Computed values

Task: estimate the PET-MAD-S 1.6 (machine-learned potential) result for BaRa2Al3Si3H3 in R3.
Answer: single-crystal elastic constant C44 30.22 GPa, ν_VRH 0.234, polycrystalline longitudinal elastic wave velocity vl 4.295 km/s, transverse elastic wave velocity in the polycrystal 2.530 km/s and Debye characteristic temperature from elastic data 295.4 K

Task: estimate the rVV10 result for C16H4Cl4P4 in P-1.
Answer: hole effective mass (harmonic mean over directions) 1.906 m_e